Calculated properties

compound; system; functional; remark; most stable defect charge state with the Fermi energy at the amorphous In3GaZn2O8 valence-band edge [e]; q at EF = E_CBM of amorphous In3GaZn2O8 [e]
interstitial O near the interface of amorphous Al2O3 on amorphous In3GaZn2O8; 5.6 Å into the amorphous Al2O3 from interface 1, bonded to 1 Al + 1 O at charge 0, bonded to 3 Al at charge -2; HISS; "one site in one model; shallow levels aren't counted"; 0.00; -2
Hf-site In near the a-HfO2/a-In3GaZn2O8 interface; 5.7 Å into the amorphous HfO2 from interface 1, at a site bonded to 6 O; HISS; "one site in one model; shallow levels aren't counted"; 0.00; -1